Computed values

| compound | symmetry | system | theory | remark | result | measured |
|---|---|---|---|---|---|---|
| Ti7CN6 | R-3m | titanium-site zirconium (Zr(Ti)) (site 4 of 4), 4.76% Zr | DFT (r2SCAN) | - | lattice constant a 3.016 Å; cell length c 51.75 Å; avg. dopant–NN distance (6 neighbors) 2.196 Å; per-atom volume change ΔV/V_0 1.422 % | - |
| Bi2Sb2SeTe5 | Cm | two-dimensional crystal, 2 layers | optB86b-vdW | doubtful | ionization potential 4.99 eV | - |
| Ba3HfTi2O9 | Cmm2 | oxygen-site phosphorus (P(O)) (next to 2 Hf), 1 in 18 | r²SCAN+D3(BJ)-ATM | - | M_tot per cell 1 Bohr magnetons; largest local magnetic moment (spin contribution) 0.411 Bohr magnetons | - |
| Ge2Sb2Te5 | Cm | (0 1 0) slab, 6.0 Å film | DFT-PBEsol | - | calculated min. direct gap 0.527 eV | bulk Ge2Sb2Te5 (hexagonal, P-3m1): optical gap = 0.5 eV |
| MoSeS | C2/m | two-dimensional crystal, 1 layer | DFT (LDA) | - | ionization potential 5.65 eV | - |
| Ge11Si | P1 | P substituting for Ge (site 7 of 11), 1 in 22 | PET-MAD-S 1.6 (machine-learned potential) | - | energy of substitution 0.43 eV | - |
| FePtSi2 | P21 | (0 0 1) slab, 9.3 Å film | DFT-PBEsol | doubtful | average nearest-neighbour interatomic distance 2.315 Å; slab thickness d between the centres of the outermost atoms 8.202 Å; minimum nearest-neighbour distance 2.245 Å | - |
| Nb4TiN5 | I4/mmm | niobium-site tantalum (Ta(Nb)) (site 1 of 2), 1 in 20 | DFT (r2SCAN) | - | lattice constant a 3.090 Å; cell length c 22.05 Å; avg. dopant–NN distance (6 neighbors) 2.135 Å; per-atom volume change ΔV/V_0 0.173 % | - |
| SnGeSeTe | P21/m | - | rev-vdW-DF2 | - | lattice constant a 4.743 Å; length of lattice vector b 4.149 Å; cell length c 11.44 Å; D_calc 5.871 g cm⁻³; average nearest-neighbour interatomic distance 2.732 Å; β (conventional cell) 90.52 degrees | - |
| BN | P-6m2 | two-dimensional crystal, 5 layers | r²SCAN+rVV10 | - | ionization potential 6.02 eV | - |
| Al2AsP | P-4m2 | - | GFN1-xTB (tight binding) | - | average volume per atom 21.4 Å³/atom | - |
| CdIn2 | - | slab model of the (001) surface, about 8 Å thick ({111} on the underlying cubic axes), with Ga for the outermost In | DFT-PBEsol | - | work function 4.33 eV | - |
| Li2NbBiO6 | R-3 | - | DFT-PBE | - | calculated min. direct gap 1.666 eV | - |
| Zn4TeSeO2 | P-42m | - | DFT-PBE | - | B_0 74 GPa | - |
| Cu2InGaO4 | P-3m1 | - | PBE+U | - | electron effective mass 0.37 m₀ | - |
| Cd2SSe | Pmn21 | (100) surface, 6.3 Å film | HSE06@PBE | - | ionization potential 6.50 eV | - |